Formula	Symmetry	Case	Method	Remark	Result
polar orthorhombic (Pca21) HfO2 with La on 6.25% of the cation sites and compensating vacancies on 1.56% of the O sites	-	stress-free, one SQS (Hf30La2O63), homogeneous switching, polar layers become spacers and spacers become polar	r²SCAN+rVV10	this method missed its lab check; another path to the same state is lower; real films switch at far lower fields	intrinsic coercive field from the path's steepest slope (forward) 15.1 MV/cm; intrinsic coercive field from the path's steepest slope (backward) 10.8 MV/cm
bare Mo(110)	-	C atom (bonded to 2 H, C and S) of intact adsorbed HexSH, coverage 0.89 per nm²	r²SCAN+rVV10	at best metastable, as a reacted form is lower	shortest bond length C-H 1.09 Å; longest bond length C-H 1.10 Å; bond length C-C 1.52 Å; bond length C-S 1.85 Å; height above the adsorbate-free surface's top heavy atom 3.4 Å
single water molecule incorporated molecularly or as two hydroxyl groups in melt-quenched amorphous InGaZnO4 (270 K/ps)	-	at a site beside a void where it rests at charge 0 as two hydroxyls, with O bonded to Ga at 1.97 Å, In at 2.31 Å, In at 2.33 Å, and O bonded to Ga at 1.94 Å, In at 2.22 Å, Fermi level at the conduction band minimum, against water vapour	DD-PBE0	a learned potential made the glass; not checked against measurements, and a related check on crystals missed; without dispersion; one site in one model	formation energy (charge 0) -1.04 eV
gas-phase dissociative electron attachment e⁻ + ZnMe(nPr) → ZnMe⁻ + nPr	-	-	PBE0-D3(BJ)//ωB97X-D3(BJ)	not checked against measurements	thermochemical threshold energy at 0 K 2.02 eV
gas-phase dissociation GaH2(OtBu) → GaH2 + OtBu	-	-	B2GP-PLYP-D3(BJ)//ωB97X-D3(BJ)	not checked against measurements	bond dissociation energy at 0 K 4.19 eV
N2(ads) on bare monoclinic-phase ZrO2(-111)	-	non-dissociative adsorption, θ = 0.75 nm⁻²	r²SCAN+rVV10	-	shortest bond from adsorbate N to surface Zr 2.58 Å; largest change in N-N bond length on adsorption 0.000 Å
interstitial O2 molecule in a-InGaZnO of composition In:Ga:Zn = 4:2:3	-	adjacent to a void, where the 0 charge state is a spin-triplet O2 molecule with one O coordinated to no cation and the other to In at 2.59 Å, Fermi energy at the conduction band edge, with respect to gaseous O2	DD-PBE0	a learned potential made the glass; not checked against measurements, and a related check on crystals missed; without dispersion; one site in one model; includes a lasting rearrangement of the glass	formation energy (charge -1) -0.15 eV
HfSi	Pnma	(111) slab, outer planes as cut: Hf/Si/Hf/Si at depths of 0.0/0.3/0.4/1.1 Å, axes: 6.9 × 3.8 × 5.2 Å	RPBE//rev-vdW-DF2	not checked against measurements	surface energy 2.1 J/m²
gas-phase reaction AlH3 + HF → AlH2F + H2	-	-	transition-state theory on ωB97M-V//PBE0-D3(BJ)	not checked against measurements; the reactants first form a complex; the barrier from the reactants' complex may be much higher; at the collision or kT/h limit	log10 of the rate per molecule in s⁻¹ under 100 Pa of the co-reactant (200 °C) 7.0
gaseous Ga(vinyl)3	-	name: trivinylgallium	PBE0-D3(BJ)//ωB97X-D3(BJ)	not checked against measurements	vertical ionization energy 9.36 eV; adiabatic ionization energy 8.55 eV; adiabatic electron affinity 0.35 eV; anion vertical detachment energy 0.84 eV
the gas-phase dissociative electron attachment e⁻ + InH2(PH3) → InH(PH3) + H⁻	-	-	PBE0-D3(BJ)//ωB97X-D3(BJ)	not checked against measurements	thermochemical threshold energy at 0 K 0.97 eV
aqueous reaction between the OH⁻ anion and SiH2F-H that breaks the Si–H bond	-	3 additional explicit water molecules, 1 M etchant, associative mechanism	r²SCAN-D4/SMD//B3LYP-D4	this method missed its lab check	Gibbs energy barrier at 25 °C (largest rise from the reactants or any minimum reached first) 36.7 kJ/mol; log10 of the Eyring rate per bond in s⁻¹ (25 °C, 1 mol/L of etchant) 6.4
(-111)-oriented monoclinic HfO2 after surface hydroxylation (2.3 × 10¹⁴ terminal and 2.3 × 10¹⁴ bridging OH groups/cm²)	-	surface Hf atom (bonded to 6 O, and to I of the adsorbate; 1.6 Å below the adsorbate-free surface's top heavy atom; one of 3 alike) beside intact adsorbed HfI4, adsorbed at an areal density of 0.76/nm²	r²SCAN on r²SCAN+rVV10 geometries	at best metastable, as a reacted form is lower; a bond of the surface opens	Bader charge of Hf (ground state) 2.64 e; Bader charge of Hf (with the core hole, counting its charge) 2.75 e; range of the initial-state Hf 4f7/2 shifts over the like atoms (highest less lowest) 0.28 eV
β-Ga2O3	C2/m	vacancy of O next to a vacancy of O, charge 0, on the O site with 3 Ga at 1.84 to 1.94 Å, atom: Ga with 3 O at 1.89 to 1.93 Å and 1 Ga at 2.49 Å, 1.6 Å from the defect	HSE06 ΔSCF on r²SCAN geometries	such values missed their lab check, which had only other elements	core-level Ga 2p binding-energy shift (relative to the same site in the perfect crystal) -0.35 eV; core-level Ga 2p binding-energy shift (relative to the mean over Ga's sites in the perfect crystal) -0.31 eV
4H-SiC	P63mc	O on C's site next to a vacancy of Si, 4H polytype, charge 0, spin 1, on the hexagonal site of C and the quasi-cubic site of Si, about Cs symmetry	DD-PBE0 on HSE06 geometries	-	net spin on all the C atoms 1.86 electrons; net spin on all the O atoms 0.00 electrons; net spin on all the Si atoms 0.14 electrons
detachment of CH2CHCHCH2 from surface-bound Rh(CH2CHCHCH2), with both CH2CHCHCH2 and Rh staying adsorbed, on Rh(111)	-	-	harmonic transition-state theory on RPBE//rev-vdW-DF2	the saddle has no imaginary mode on a rigid slab	log10 of the forward rate constant in s⁻¹ (200 °C) 5.6; log10 of the forward rate constant in s⁻¹ (300 °C) 6.7; log10 of the forward rate constant in s⁻¹ (400 °C) 7.5; log10 of the backward rate constant in s⁻¹ (300 °C, per site at unit coverages) 9.5